Computed values

| Compound | Space group | Case | Method | Remark | Result |
|---|---|---|---|---|---|
| gallium nitride (GaN) | - | substitutional Ag impurity at the Ga site (Ag_Ga), charge 0, spin 1, about Cs symmetry, nucleus: Ag with 4 N at 2.13 to 2.18 Å, part of the defect, 2.18 Å from the atom with the most spin | r²SCAN on HSE06 geometries | transition-metal guests' couplings missed their lab check; the orbital term is left out, and may be large | silver-107 anisotropic hyperfine interaction parameter b (with A∥ = a + 2b) -5.75 MHz |
| amorphous Ga-Zn oxide (Ga:Zn = 5:1) | - | Ga atom (neighbours O at 1.81, 1.83 and 1.83 Å; H at 1.62 Å; nearest metal Ga at 2.93 Å; 1.62 Å from the defect) at an O vacancy holding one H (charge +1; as H on metal; the missing O was bonded to 3 Ga; nearest metals Ga at 1.6 Å, Ga at 1.9 Å, Ga at 2.3 Å, Ga at 3.2 Å and Ga at 3.6 Å) | HSE06 on r²SCAN geometries | such values missed their lab check; a learned potential made the glass; includes a lasting rearrangement of the glass | ⁷¹Ga QCC (C_Q) -16.4 MHz; electric-field-gradient (EFG) asymmetry η 0.85 |
| unmodified aluminum (111) | - | ordered monolayer of the alkyne C14H26 (R-C≡CH → RCC* + ½ H2, R = dodecyl), Γ = 4.15 molecules nm⁻², 2/cell | optB88-vdW on rev-vdW-DF2 geometries | not checked against measurements; noisy by about 0.05 eV | bare-substrate work function 4.21 eV |
| the gas-phase dissociation PtF(acac) → Pt(acac) + F | - | acac: acetylacetonato | r²SCAN-D4//ωB97X-D3(BJ) | not checked against measurements | D_0 4.67 eV |
| zinc-blende CdTe | F-43m | Ag on Cd's site next to Na on Cd's site, charge 0, Cs symmetry, atom: the defect's Na, with 6 Te, 1 Ag and 2 Cd as neighbours | DFT (r2SCAN) | - | Einstein wavenumber ν̃_E in the stiffest direction with the remaining atoms held fixed 146 cm^-1; ν̃_E (intermediate-stiffness axis, all other atoms fixed) 140 cm^-1; Einstein-oscillator wavenumber ν̃_E for one atom vibrating along its axis of smallest force constant in an otherwise rigid lattice 135 cm^-1 |
| gas-phase dissociative electron attachment e⁻ + LaCl2(OEt) → LaCl2⁻ + OEt | - | - | CCSD(T)//ωB97X-D3(BJ) | not checked against measurements; a structure keeps a stray imaginary mode | thermodynamic energy threshold E_thr at 0 K 3.63 eV |
| surface reaction CH₃CH₂CH₂CH* → CH₃CH₂CH₂C* + H* over θ-CuAl₂(101) (Al/Cu termination) | - | - | optB88-vdW//rev-vdW-DF2 | the same calculation in rev-vdW-DF2 missed its lab check | activation barrier relative to the adsorbed reactant 1.19 eV |
| first transition state in the aqueous cleavage of the Ge-Ge bond of GeH2(OH)-GeH3 (a cluster model of germanium) by OH⁻ with N(CH3)4⁺ | - | 3 further explicit waters, etchant at 1 mol/L, its parts already together, associative path; at this point: Ge-O forms and H transfer | B3LYP-D4/C-PCM | - | Ge–Ge(leaving group) distance 2.430 Å; absolute value of the imaginary frequency 884 cm^-1; d(Ge–O) of the forming bond 2.642 Å; attack angle relative to the bond to the leaving group 79 degrees |